DFT results

MoCrSr2O6 in I4/m was studied in r2SCAN+U, where its net spin moment equals 0.00 μB per atom.

LuRb3Cl6 in R-3c was studied in DFT-PBE, where its net spin moment equals 0.00 μB per atom.

Within DFT-PBE, Ru2Cu in P-3m1 is found to have a net spin moment of 0.00 μB per atom.

Within r2SCAN+rVV10, CrBrCl in Cmc21 is found to have a net spin moment of 0.00 μB per atom.

Within DFT-r2SCAN, Fe4KCsO7 in P63mc is found to have a net spin moment of 0.00 μB per atom.

Within DFT-r2SCAN, LaPtIn4 in P4/mmm is found to have a net spin moment of 0.00 μB per atom.

Within r2SCAN+rVV10, BePt2Ca in P63/mmc is found to have a net spin moment of 0.00 μB per atom.

ZnMnBaP2 in I-4m2 was studied in DFT-r2SCAN, where its net spin moment equals 0.00 μB per atom.

Within DFT-r2SCAN, Sc2LuLaO6 in Pmn21 is found to have a net spin moment of 0.00 μB per atom.

TcFeMg2O6 in R3 was studied in r2SCAN+U, where its net spin moment equals 0.30 μB per atom.

Within DFT-PBE, ReO3 in P6322 is found to have a net spin moment of 0.00 μB per atom.

Within r2SCAN+U, TaFe3Ca4O12 in P-1 is found to have a net spin moment of 0.65 μB per atom.

Sc2H in P-3m1 was studied in DFT-PBE, where its net spin moment equals 0.15 μB per atom.

Within PBE0, NiCs3O3 in Amm2 is found to have a net spin moment of 0.00 μB per atom.

Within DFT-PBE, Al3Cu3Ta4Si2 in Pm is found to have a net spin moment of 0.00 μB per atom.

Within DFT-r2SCAN, Li4As2O7 in C2 is found to have a net spin moment of 0.00 μB per atom.